1. interstitial H in the Pt(111) subsurface, 7 H adatoms per cell (14.8 nm⁻²), the most weakly bound one moved to its preferred site between 2.15 and 4.3 Å deep while the rest remain adsorbed: rev-vdW-DF2 largest atomic displacement in the host lattice caused by all the cell's hydrogen atoms together 0.18 Å, substrate deformation energy per supercell caused by all its H atoms 0.42 eV
2. subsurface interstitial C under the Ta(110) surface, 1.6 C atoms/nm², most stable site 2.15 to 4.3 Å deep: rev-vdW-DF2 maximum atomic displacement d_max in the host 0.51 Å, host-lattice distortion energy E_dist 1.12 eV
3. H absorbed interstitially just under the Sc-terminated ScSi(010) surface, axes c < a < b, 1.7 H atoms/nm², most stable site 2.15 to 4.3 Å deep: rev-vdW-DF2 maximum atomic displacement d_max in the host 0.07 Å, host-lattice distortion energy E_dist 0.09 eV
4. F absorbed interstitially just under the Si-terminated NiSi2(111) surface, 2.0 F/nm², most stable site at a depth of 2.58–5.16 Å: rev-vdW-DF2 maximum atomic displacement d_max in the host 0.09 Å, host-lattice distortion energy E_dist 0.13 eV
5. saddle-point configuration for an inward B hop at the (Ni,Si)-terminated NiSi(111) surface, axes b < a < c, 1.3 B atoms/nm², between its most stable site up to 2.15 Å deep and that 2.15 to 4.3 Å deep: rev-vdW-DF2 (remark: the saddle leads to a state with a displaced host atom) maximum atomic displacement d_max in the host 1.21 Å, host-lattice distortion energy E_dist 1.89 eV
6. C adatom on Ru(0001), 1.7 C atoms per nm², energetically preferred site: rev-vdW-DF2 maximum atomic displacement d_max in the host 0.10 Å, host-lattice distortion energy E_dist 0.23 eV
7. atomic F on the Si-terminated C54-TiSi2(111) surface, axes a < b < c, the most weakly bound atom of an adsorbed layer of 10.3 F atoms/nm² (7 per cell), with the others left on the surface, most stable site: rev-vdW-DF2 (remark: the clean surface is partly reconstructed; the layer reconstructs the surface, and other reconstructions may be lower) largest atomic displacement in the host lattice caused by all the cell's fluorine atoms together 1.63 Å, substrate deformation energy per supercell caused by all its F atoms 2.96 eV
8. H adatom on Mo(110), 1.8 H atoms per nm², energetically preferred site: rev-vdW-DF2 maximum atomic displacement d_max in the host 0.04 Å, host-lattice distortion energy E_dist 0.03 eV
9. the transition state for diffusion of O into the Si-terminated NbSi2(10-12) surface, the most weakly bound atom of an adsorbed layer of 4.9 O atoms/nm² (5 per cell), with the others left on the surface, between its most stable site up to 2.15 Å deep and that 2.15 to 4.3 Å deep: rev-vdW-DF2 largest atomic displacement in the host lattice caused by all the cell's oxygen atoms together 0.95 Å, substrate deformation energy per supercell caused by all its O atoms 3.24 eV
10. saddle-point configuration for an inward H hop at the (Al,Ir)-terminated IrAl(110) surface, H areal density 2.0 nm⁻², path endpoints: lowest-energy subsurface sites ≤ 2.15 Å and 2.15–4.3 Å deep: rev-vdW-DF2 maximum atomic displacement d_max in the host 0.19 Å, host-lattice distortion energy E_dist 0.39 eV
11. atomic Cl on the Pd(111) surface, 1.7 Cl atoms/nm², most stable site: rev-vdW-DF2 maximum atomic displacement d_max in the host 0.06 Å, host-lattice distortion energy E_dist 0.06 eV
12. C absorbed interstitially just under the Al-terminated RuAl(100) surface, 1.4 C/nm², most stable site at depth ≤ 2.15 Å: rev-vdW-DF2 maximum atomic displacement d_max in the host 0.96 Å, host-lattice distortion energy E_dist 2.03 eV
13. atomic N on the Al-terminated θ-CuAl2(001) surface, nitrogen overlayer of 9.6 atoms/nm² (7 per cell), most loosely bound atom at its most stable binding site, others left adsorbed: rev-vdW-DF2 (remark: the layer reconstructs the surface, and other reconstructions may be lower; metastable, as a structure with another adatom moved lies lower) largest atomic displacement in the host lattice caused by all the cell's nitrogen atoms together 1.20 Å, substrate deformation energy per supercell caused by all its N atoms 3.83 eV
14. H/Mo3Si(110) (Si-terminated surface), 1.5 H atoms per nm², energetically preferred site: rev-vdW-DF2 maximum atomic displacement d_max in the host 0.15 Å, host-lattice distortion energy E_dist 0.13 eV
15. interstitial H in the subsurface of Al/Ni-terminated NiAl(110), 1.4 H/nm², most stable site at depth ≤ 2.15 Å: rev-vdW-DF2 maximum atomic displacement d_max in the host 0.16 Å, host-lattice distortion energy E_dist 0.18 eV
16. subsurface interstitial B under the Rh(111) surface, 1.8 B atoms/nm², most stable site up to 2.15 Å deep: rev-vdW-DF2 maximum atomic displacement d_max in the host 0.27 Å, host-lattice distortion energy E_dist 0.94 eV
17. interstitial B in the subsurface of Co/Si-terminated CoSi(100), 1.3 B/nm², most stable site at a depth of 2.15–4.3 Å: rev-vdW-DF2 (remark: metastable, as a structure with a displaced host atom lies lower) maximum atomic displacement d_max in the host 0.38 Å, host-lattice distortion energy E_dist 1.65 eV
18. transition state for B penetration into the Si-terminated CoSi2(111) surface, B areal density 2.0 nm⁻², path endpoints: lowest-energy subsurface sites ≤ 2.58 Å and 2.58–5.16 Å deep: rev-vdW-DF2 maximum atomic displacement d_max in the host 0.36 Å, host-lattice distortion energy E_dist 1.28 eV
19. subsurface interstitial N under the Si-terminated IrSi(011) surface, axes b < a < c, 1.3 N atoms/nm², most stable site up to 2.15 Å deep: rev-vdW-DF2 maximum atomic displacement d_max in the host 0.57 Å, host-lattice distortion energy E_dist 1.42 eV
20. transition state for diffusion of H into the stepped Ir(211) surface, H areal density 1.4 nm⁻², path endpoints: lowest-energy subsurface sites ≤ 2.15 Å and 2.15–4.3 Å deep: rev-vdW-DF2 maximum atomic displacement d_max in the host 0.16 Å, host-lattice distortion energy E_dist 0.40 eV
21. Si-terminated tetragonal MoSi2(112) with subsurface interstitial F, 1.2 F/nm², most stable site at depth ≤ 2.15 Å: rev-vdW-DF2 (remark: a host atom moved far off its site) maximum atomic displacement d_max in the host 1.20 Å, host-lattice distortion energy E_dist 1.68 eV
22. saddle-point configuration for an inward Si hop at the (Al,Sc)-terminated Al3Sc(111) surface, Si at 1.1 at./nm², between its strongest binding sites on the surface and within 2.15 Å below it: rev-vdW-DF2 (remark: the saddle leads to a state with a displaced host atom) maximum atomic displacement d_max in the host 1.26 Å, host-lattice distortion energy E_dist 1.20 eV
23. subsurface interstitial C under the Ru/Si-terminated CsCl-type RuSi(110) surface, 1.4 C/nm², most stable site at depth ≤ 2.15 Å: rev-vdW-DF2 maximum atomic displacement d_max in the host 0.49 Å, host-lattice distortion energy E_dist 1.07 eV
24. atomic O on the Al-terminated Al3Ti(110) surface, the most weakly bound atom of an adsorbed layer of 10.0 O atoms/nm² (7 per cell), with the others left on the surface, most stable site: rev-vdW-DF2 (remark: the layer reconstructs the surface, and other reconstructions may be lower; metastable, as a structure with one of the layer's atoms under the surface lies lower) largest atomic displacement in the host lattice caused by all the cell's oxygen atoms together 1.25 Å, substrate deformation energy per supercell caused by all its O atoms 2.57 eV
25. H/PtSi(011) (Si-terminated surface), axes b < a < c, 1.3 H atoms/nm², most stable site: rev-vdW-DF2 (remark: run without spin, though it may be magnetic) maximum atomic displacement d_max in the host 0.09 Å, host-lattice distortion energy E_dist 0.05 eV
26. interstitial C in the W(110) subsurface, 1.8 C/nm², most stable site at a depth of 2.15–4.3 Å: rev-vdW-DF2 maximum atomic displacement d_max in the host 0.49 Å, host-lattice distortion energy E_dist 1.84 eV
27. atomic O on the Al-terminated γ-TiAl(110) surface, indices of the four-atom cell, the most weakly bound atom of an adsorbed layer of 4.4 O atoms/nm² (3 per cell), with the others left on the surface, most stable site: rev-vdW-DF2 largest atomic displacement in the host lattice caused by all the cell's oxygen atoms together 0.32 Å, substrate deformation energy per supercell caused by all its O atoms 0.86 eV
28. B absorbed interstitially just under the Si-terminated TaSi2(10-12) surface, 1.0 B/nm², most stable site at depth ≤ 2.15 Å: rev-vdW-DF2 maximum atomic displacement d_max in the host 0.54 Å, host-lattice distortion energy E_dist 1.02 eV
29. atomic O on the Al/Rh-terminated RhAl(110) surface, the most weakly bound atom of an adsorbed layer of 5.3 O atoms/nm² (4 per cell), with the others left on the surface, most stable site: rev-vdW-DF2 largest atomic displacement in the host lattice caused by all the cell's oxygen atoms together 0.24 Å, substrate deformation energy per supercell caused by all its O atoms 0.76 eV
30. transition state for H penetration into the Cu(111) surface, the most weakly bound atom of an adsorbed layer of 9.9 H atoms/nm² (5 per cell), with the others left on the surface, between its most stable site up to 2.15 Å deep and that 2.15 to 4.3 Å deep: rev-vdW-DF2 largest atomic displacement in the host lattice caused by all the cell's hydrogen atoms together 0.17 Å, substrate deformation energy per supercell caused by all its H atoms 0.38 eV